Calculated properties

A 2D form of ordered Mg0.5Zn0.5Cl2 [C2/m] (2-layer slab) was studied in PBE+D3(BJ), where its mean electron mass equals 0.45 m_e.

calcite (calcium carbonate) was studied in PBE+D3, where its mean electron mass equals 1.84 m_e.

Within r²SCAN, Cs2CoNiCl6 [P-3m1] (remark: doubtful) is found to have a mean electron mass of 8.77 m_e.

Hf4ZrTi3S16 [P-3m1] was studied in rev-vdW-DF2 (remark: doubtful: the gap is so narrow that the bands may be inverted), where its mean electron mass equals 0.62 m_e.

Within PBE+D3(BJ), CdZn3Se2Te2 [Cmm2] is found to have a mean electron mass of 0.08 m_e.

Sn2GeSiO8 [P-1] was studied in PBEsol, where its mean electron mass equals 0.24 m_e.

Within PBE+D3(BJ), ordered BeTe0.75Se0.25 [P-43m] is found to have a mean electron mass of 0.37 m_e.

Ge2SnSiO8 [P1] was studied in LAK, where its mean electron mass equals 0.52 m_e.